Calculated properties

spinel Sc2ZnSe4 / r2SCAN meta-GGA / bulk modulus B: 69 GPa
MoW3Se8 in P-6m2 / r2SCAN+rVV10 / atomic volume: 20.7 Å³ per atom
AuLa in Pnma, (101) face / r2SCAN meta-GGA / electron work function: 2.39 eV
LiF in Fm-3m / r2SCAN+rVV10 / theoretical density: 2.75 g/cm3 / E_coh per atom: 4.46 eV atom⁻¹; vs experiment: density 2.6 g/cm³ (rock-salt), cohesive energy 849 kJ/mol (enthalpy of atomization)
Zr8MnPb7O24 in Pm / DFT (PBEsol) / bulk modulus B: 132 GPa
C15 Fe2Zr in Fd-3m / r2SCAN meta-GGA / surface energy of the most stable facet and termination: 2.14 J/m^2 / Φ (lowest-energy face, lowest-energy termination): 3.68 eV
SrAu2GeSe4 in I222 / the study of doping limits (r2SCAN+rVV10, against HSE06's band edges) / n-type doping limit (E_CBM − EF): 0.852 eV
Ti2SbTe2 in R-3m, (0001) face / r2SCAN+D4 / surface formation energy: 0.16 J/m^2
AuLaTe2 in Pbcm / r2SCAN meta-GGA / atomic volume: 29.9 Å³ per atom
V3Ga2O8 in C2/c / r2SCAN+U / theoretical density: 4.98 g/cm3 / ΔE vs. competing phases: 27 meV per atom
ZrScN2 in P4/mmm, Fe as a dilute alloying solute / r2SCAN meta-GGA / E_sol(Fe): 0.79 eV / enthalpy of solution of Fe at saturation: 0.79 eV / Fe-induced volume change per dopant atom: -2.2 Å^3
LiCo11Ga24 in I4/mmm / r2SCAN meta-GGA / formation energy per atom: -0.19 eV atom⁻¹
BiCuSr in P63/mmc, (10-12) face / r2SCAN+rVV10 / electron work function: 3.50 eV
ScSb24As7S48 in Cm / r2SCAN+D4 / formation energy per atom: -0.32 eV atom⁻¹
zircon-type VPrO4 / HSE06 with spin-orbit coupling where it matters, over all directions (remark: without spin-orbit coupling) / me*: 1.06 m0
Au2AgCu in P4/mmm, (103) face / r2SCAN meta-GGA / surface formation energy: 1.08 J/m^2